First-principles data

In₂Zn₂PNO₂ (space group Pm) | DFT (LDA) (remark: doubtful: it includes the strain energy of another functional's geometry) | mixing energy relative to ZnInNO and ZnInPO in the Pmc21 structure 66.24 meV per atom